DFT results

carbon-doped oxide (SiCOH) with one CH3 per Si (amorphous Si22C22O33H66 model), reaction Si-CH3 + CH3OH → Si-OCH3 + CH4 of one molecule with one Si-CH3 bond, at one 1.85 Å bond picked for a low product, with the attacked Si bonded to 3 O and 1 C, and the leaving C to 3 H and 1 Si at angles of 111°, 111° and 112° to the bond, at the transition state by r2SCAN+rVV10 (remark: the glass is a bond-switching model) -> Bader charge on Si at the site of attack 3.20 e, Bader effective charge of the departing C atom -0.64 e, net Bader charge on the reacting molecule's O -1.33 e, transferred-H Bader charge 0.57 e
amorphous hydrogenated silicon carbonitride (a-SiCN:H) containing 21 at.% hydrogen (Si46N32C26H28 model), reaction Si-N + HCl → Si-Cl + H-N of one molecule with one Si-N bond, at one 1.73 Å bond picked as typical, with the attacked Si bonded to 1 H, 2 N and 1 C, and the leaving N to 3 Si at angles of 123° and 126° to the bond, in the product by r2SCAN+rVV10 (remark: the glass is a bond-switching model; other bonds change too; the molecule splits at another bond first; the attacked bond doesn't fully break) -> Bader charge on Si at the site of attack 2.88 e, Bader effective charge of the departing N atom -2.06 e, net Bader charge on the reacting molecule's Cl -0.79 e, transferred-H Bader charge 0.44 e
a-HfSiO4, reaction Si-O + HCl → Si-Cl + H-O of one molecule with one Si-O bond, in the product, attacked Si[4O] on a representative 1.65 Å bond, leaving O[1Si, 2Hf] at 125° and 137° to the bond by r2SCAN+rVV10 (remark: a learned potential made the glass; other bonds change too) -> Bader charge on Si at the site of attack 3.17 e, Bader effective charge of the departing O atom -1.30 e, net Bader charge on the reacting molecule's Cl -0.74 e, transferred-H Bader charge 0.65 e
a-Si2N2O, reaction Si-N + HCl → Si-Cl + H-N of one molecule with one Si-N bond, at one 1.72 Å bond picked for a low transition state, with the attacked Si bonded to 1 O and 3 N, and the leaving N to 3 Si at angles of 87° and 122° to the bond, with the molecule beside it, before it reacts by r2SCAN+rVV10 (remark: a learned potential made the glass) -> Bader charge on Si at the site of attack 3.13 e, Bader effective charge of the departing N atom -2.26 e, net Bader charge on the reacting molecule's Cl -0.38 e, transferred-H Bader charge 0.32 e
amorphous La2Si2O7, reaction Si-O + HF → Si-F + H-O of one molecule with one Si-O bond, at one 1.61 Å bond picked as typical, with the attacked Si bonded to 4 O, and the leaving O to 1 Si and 3 La at angles of 94°, 96° and 145° to the bond, at the transition state by r2SCAN+rVV10 (remark: a learned potential made the glass; other bonds change too; the attacked bond doesn't fully break) -> Bader charge on Si at the site of attack 3.22 e, Bader effective charge of the departing O atom -1.52 e, net Bader charge on the reacting molecule's F -0.80 e, transferred-H Bader charge 0.67 e
Si40C44H60 model of a-SiC:H at 42 at% H, reaction Si-C + CH3OH → Si-OCH3 + H-C of one molecule with one Si-C bond, at one 1.86 Å bond picked as typical, with the attacked Si bonded to 1 H and 3 C, and the leaving C to 4 Si at angles of 95°, 104° and 109° to the bond, before the molecule comes by r2SCAN+rVV10 (remark: the glass is a bond-switching model) -> Bader charge on Si at the site of attack 2.76 e, Bader effective charge of the departing C atom -2.66 e
organosilicate glass (SiCOH) with CH2 as a quarter of its bridges (modelled as Si32C16O48H32), reaction Si-C + HBr → Si-Br + H-C of one molecule with one Si-C bond, at one 1.84 Å bond picked as typical, with the attacked Si bonded to 3 O and 1 C, and the leaving C to 2 H and 2 Si at angles of 110°, 110° and 110° to the bond, at the transition state by r2SCAN+rVV10 (remark: the glass is a bond-switching model) -> Bader charge on Si at the site of attack 3.13 e, Bader effective charge of the departing C atom -0.82 e, net Bader charge on the reacting molecule's Br -0.70 e, transferred-H Bader charge -0.09 e
hydrogen-free a-SiOC containing 9 at.% carbon (Si42C10O64 cell), reaction Si-C + H2S → Si-SH + H-C of one molecule with one Si-C bond, at one 1.94 Å bond picked for a low transition state, with the attacked Si bonded to 3 O and 1 C, and the leaving C to 4 Si at angles of 106°, 110° and 114° to the bond, with the molecule beside it, before it reacts by r2SCAN+rVV10 (remark: the glass is a bond-switching model) -> Bader charge on Si at the site of attack 3.09 e, Bader effective charge of the departing C atom -2.73 e, net Bader charge on the reacting molecule's S 0.07 e, transferred-H Bader charge 0.00 e
a-Hf2Si2O5N2, reaction Si-N + HCl → Si-Cl + H-N of one molecule with one Si-N bond, at one 1.75 Å bond picked for a low transition state, with the attacked Si bonded to 2 O and 2 N, and the leaving N to 3 Si at angles of 110° and 120° to the bond, before the molecule comes by r2SCAN+rVV10 (remark: a learned potential made the glass) -> Bader charge on Si at the site of attack 3.15 e, Bader effective charge of the departing N atom -2.30 e
amorphous SiO2 with one OH group per six Si atoms (Si36O75H6 model), reaction Si-O + HBr → Si-Br + H-O of one molecule with one Si-O bond, in the product state after cleavage of one typical Si–O bond (length 1.59 Å, Si–O–Si angle 172°, Si center bound to 4 O, departing O to 2 Si) by r2SCAN+rVV10 (remark: the glass is a bond-switching model; the attacked bond doesn't fully break) -> Bader charge on Si at the site of attack 3.18 e, Bader effective charge of the departing O atom -1.53 e, net Bader charge on the reacting molecule's Br -0.66 e, transferred-H Bader charge 0.69 e
amorphous Y2Si2O7, reaction Si-O + NH3 → Si-NH2 + H-O of one molecule with one Si-O bond, at one 1.67 Å bond picked as typical, with the attacked Si bonded to 4 O, and the leaving O to 2 Si at an angle of 123° to the bond, with the molecule beside it, before it reacts by r2SCAN+rVV10 (remark: a learned potential made the glass; other bonds change too) -> Bader charge on Si at the site of attack 3.22 e, Bader effective charge of the departing O atom -1.64 e, net Bader charge on the reacting molecule's N -1.44 e, transferred-H Bader charge 0.45 e
Si-rich hydrogenated amorphous silicon nitride (a-SiN:H, 13 at.% H, Si52N56H16 supercell), reaction Si-N + HCl → Si-Cl + H-N of one molecule with one Si-N bond, in the product state for one representative 1.71 Å Si–N bond, attacked Si initially coordinated by 4 N, leaving N by 3 Si at 105° and 117° to that bond by r2SCAN+rVV10 (remark: the glass is a bond-switching model; the attacked bond doesn't fully break) -> Bader charge on Si at the site of attack 3.05 e, Bader effective charge of the departing N atom -2.02 e, net Bader charge on the reacting molecule's Cl -0.75 e, transferred-H Bader charge 0.46 e